Computed values

Crystal; System; Functional; Remark; Result
pair of H atoms in an O vacancy of amorphous InGaZnO4 (cooling rate 270 K/ps); averaged over sites; HSE06 (relaxed in HSE06); "a learned potential made the glass; not checked against measurements; the RPA puts such levels lower in energy"; "transition level below conduction band (+2/0) -0.48 eV; transition level below conduction band (+2/0, after any downhill hop at each charge) -0.41 eV"
N_O in amorphous In-Ga oxide (In:Ga = 1:5); O site originally coordinated by three Ga atoms at 1.83, 1.95 and 1.95 Å; HSE; "a learned potential made the glass; not checked against measurements, and a related check on crystals missed; the RPA puts such levels lower in energy; one site in one model"; transition level below conduction band (+1/-1) 0.77 eV
a-In-Ga-Zn-O (In:Ga:Zn = 5:1:6) containing an O_i defect; site hosting a peroxo group at defect charge 0, one O having Zn and In neighbors at 2.04 and 2.22 Å respectively, its partner three In at 2.36, 2.44 and 2.47 Å; DD-PBE0; "a learned potential made the glass; not checked against measurements, and a related check on crystals missed; a single hole may be bound too weakly; one site in one model; includes a lasting rearrangement of the glass"; "transition level below conduction band (0/-1) 0.60 eV; transition level below conduction band (-1/-2) 1.58 eV; transition level above valence band (0/-1) 2.37 eV; transition level above valence band (-1/-2) 1.39 eV"
single hydrogen atom at an oxygen vacancy site in amorphous In-Ga-Zn oxide, cation ratio In:Ga:Zn = 4:1:1; mean over 3 sites with 2 In + 1 Ga + 1 Zn around the site; HSE; "a learned potential made the glass; not checked against measurements; the RPA puts such levels lower in energy; leaves out sites that trap nothing; some of its traps are shallow in r2SCAN, and may ionise in a larger cell"; "transition level below conduction band (+1/-1) -0.80 eV; transition level below conduction band (+1/-1, after any downhill hop at each charge) -0.85 eV"
a-In-Ga-Zn-O (In:Ga:Zn = 3:2:1) containing an O_i defect; local structure when q = 0: peroxide unit, O–Ga/O–In = 1.86/2.18 Å for one O and 2.16/2.17 Å for the other; DD-PBE0; "a learned potential made the glass; not checked against measurements, and a related check on crystals missed; one site in one model"; "transition level below conduction band (0/-2) 0.94 eV; transition level above valence band (0/-2) 2.30 eV"
F on O's site in amorphous In-Ga-Zn oxide (In:Ga:Zn = 10:1:1); at an O site originally bonded to Ga at 1.87 Å, In at 2.19 Å, In at 2.31 Å; HISS; "a learned potential made the glass; not checked against measurements; one site in one model; includes a lasting rearrangement of the glass"; transition level below conduction band (+1/-1) -1.17 eV
F_O defect in a-In-Ga-Zn-O with a cation ratio of In:Ga:Zn = 2:3:1; at an O site originally bonded to Ga at 1.86 Å, In at 2.05 Å, Ga at 2.23 Å; r²SCAN; "a learned potential made the glass; not checked against measurements; one site in one model; may include the glass's own relaxation"; transition level below conduction band (+1/-1) -0.36 eV
F_O defect in a-In-Ga-Zn-O with a cation ratio of In:Ga:Zn = 2:1:1; O site, originally CN = 4 with r(Zn–O) = 1.99, 2.02 Å and r(In–O) = 2.15, 2.17 Å; DD-PBE0; "a learned potential made the glass; not checked against measurements; one site in one model; includes a lasting rearrangement of the glass"; transition level below conduction band (+1/-1) 0.12 eV